Simulation summary

NaTl2VS4 (space group I-42m) by HSE06 → calculated E_g (direct) 2.51 eV
AgVCl6 (space group R-3) by HSE06 → calculated E_g (direct) 1.28 eV